At the r2SCAN+rVV10 level, the reaction O-H* + GaEt3 → O-GaEt2* + C2H6 (first ligand exchange) on hydroxylated rutile SnO2(110), with 4.7 terminal OH and 4.7 bridging OH per nm² (1.29 nm² cell) (remark: other bonds change too; sensitive to the slab's thickness) shows a Bader atomic charge Q(H) of the reacting atom in the transition-state structure of 0.51 e, a Bader atomic charge Q(Ga) of the reacting atom in the transition-state structure of 1.41 e and a Bader atomic charge Q(C) of the reacting atom in the transition-state structure of -0.42 e.